the homogeneous gas reaction of NiCl2 with N2O yielding NiOCl2 and N2 by transfer of an oxygen atom was studied in PW6B95-D3(BJ)//ωB97X-D3(BJ) (remark: the same calculation in ωB97M-V missed its lab check on transition metals' reaction enthalpies), where its ΔH_rxn at 298 K equals 88.4 kJ mol⁻¹.

Within CCSD(T)//ωB97X-D3(BJ), the gas-phase reaction In(CH3)2(NH2) + NH3 → In(CH3)(NH2)2 + CH4 is found to have a ΔH_rxn at 298 K of -32.8 kJ mol⁻¹.

vapor-phase SiHCl insertion into a bond of GaF3 producing Ga(SiHClF)F2 was studied in r2SCAN-D4//ωB97X-D3(BJ), where its ΔH_rxn at 298 K equals -294.5 kJ mol⁻¹.

the gas-phase reaction SiH2I2 + CH3C(O)OH → SiHI2OC(CH3)(O) + H2 was studied in PBE0-D3(BJ)//ωB97X-D3(BJ), where its ΔH_rxn at 298 K equals -64.9 kJ mol⁻¹.

Within r2SCAN-D4//ωB97X-D3(BJ), the gas-phase reaction BBr2NH2 + NH3 → BBr(NH2)2 + HBr is found to have a ΔH_rxn at 298 K of -25.7 kJ mol⁻¹.

Within PW6B95-D3(BJ)//ωB97X-D3(BJ), the gas-phase reaction WO(NH2)3F + NH3 → WO(NH2)4 + HF (remark: the same calculation in ωB97M-V missed its lab check on transition metals' reaction enthalpies) is found to have a ΔH_rxn at 298 K of 115.8 kJ mol⁻¹.

the oxidative addition of HCl to Rh(hfac)(CO)2 in the gas phase, giving RhH(hfac)Cl(CO)2 (hfac: hexafluoroacetylacetonate) was studied in PW6B95-D3(BJ)//ωB97X-D3(BJ) (remark: the same calculation in ωB97M-V missed its lab check on transition metals' reaction enthalpies), where its ΔH_rxn at 298 K equals 31.3 kJ mol⁻¹.

Within PBE0-D3(BJ)//ωB97X-D3(BJ), the gas-phase ligand transfer Sn(N(CH3)2)4 + Si2H6 -> SnH(N(CH3)2)3 + CH3N(CH3)SiH2SiH3 (remark: not checked against measurements) is found to have a ΔH_rxn at 298 K of -39.3 kJ mol⁻¹.